Bi4Pd3NiZr4 (space group Fmm2, orthorhombic) by r2SCAN+D3(BJ) (remark: doubtful: the cell and its end members may not have kept one structure) → E_mix (ref. ZrNiBi and ZrPdBi, both Pmma) 12.82 meV atom⁻¹
Bi4PdNi3Zr4 (space group Fmm2, orthorhombic) by SevenNet-0 (machine-learned potential) (remark: doubtful: it includes the strain energy of another functional's geometry) → E_mix (ref. ZrNiBi and ZrPdBi, both Pmma) 25.10 meV atom⁻¹